{"formula": "ZrSc₃", "sg": "Pmm2", "xc": "PET-OMAD-S (machine-learned potential)", "incompressibility [GPa]": 58}
{"formula": "WSrS₄", "sg": "I4₁/a", "xc": "DFT-PBEsol", "θD from the mean sound velocity [K]": 186.0}
{"formula": "MAX-phase GaV₂C", "xc": "DFT (LDA)", "cell volume per atom [A^3/atom]": 11}
{"formula": "TiHf₂Li", "sg": "P4/mmm", "xc": "MACE-MPA-0 (machine-learned potential)", "lowest optical phonon frequency at Γ (imaginary shown as negative) [cm⁻¹]": 65.96}
{"formula": "CrAgSe4", "sg": "P2/m", "xc": "DFT-r2SCAN", "net magnetization [μ_B/atom]": 0.0}
{"formula": "ordered In₀.₆Ga₀.₄P₀.₆As₀.₄", "sg": "R3m", "xc": "DFT-r2SCAN", "ΔHf [eV per atom]": -0.4}
{"formula": "VNO₅", "sg": "P4/nmm", "xc": "PET-OMat-S+D3(BJ) (machine-learned potential)", "lowest optical phonon frequency at Γ (imaginary shown as negative) [cm⁻¹]": -145.6}
{"formula": "AuSrSb", "sg": "P6̄m2", "xc": "DFT-r2SCAN", "density of states N(E) averaged over approximately EF ± 0.2 eV [states/eV per atom]": 0.143}